Simulation summary

Q: What does r2SCAN meta-GGA give for Cu replacing Fe in FeCo3Ga2 in P4/mmm (1-in-4 replacement) (remark: doubtful)?
A: The maximum site-projected spin moment is 3.070 Bohr magnetons.

Q: What does HSE06 hybrid DFT give for Rb3Mn2Br7(100) in I4/mmm (7.9 Å thin film) (remark: not the ground state)?
A: The maximum site-projected spin moment is 4.670 Bohr magnetons.

Task: estimate the SOGGA result for Rb2LiTiCl6(10-10) in P-3m1 (18.1 Å thin film).
Answer: maximum site-projected spin moment 0.856 Bohr magnetons

Task: estimate the optB86b-vdW+U result for MoTlOI4 in C2 (remark: not the ground state).
Answer: maximum site-projected spin moment 1.006 Bohr magnetons

Q: What does HISS give for Mg2VO4 in Fd-3m?
A: The maximum site-projected spin moment is 0.813 Bohr magnetons.

Task: estimate the HSE06 hybrid DFT result for TiTaO4(001) in P2/c (10.0 Å thin film).
Answer: maximum site-projected spin moment 0.782 Bohr magnetons

Task: estimate the SOGGA result for Mg2Cr3GaS8 in R-3m (remark: not the ground state).
Answer: maximum site-projected spin moment 2.892 Bohr magnetons

Q: What does r2SCAN meta-GGA give for the (100) facet of uranium oxysulfide (UOS) in P4/nmm (7.5 Å thin film)?
A: The maximum site-projected spin moment is 2.191 Bohr magnetons.